DFT results

YScInN3 (space group P3m1), +3% shear strain between [11-20] and [1-100] by vdW-DF2 (remark: doubtful) => hole mass (harmonic mean over directions) 0.497 m_e
trigonal potassium thallium bromide KTlBr2 (space group P-3m1) by DFT (r2SCAN) => lowest optical phonon at the zone centre (negative if imaginary) 37.95 cm⁻¹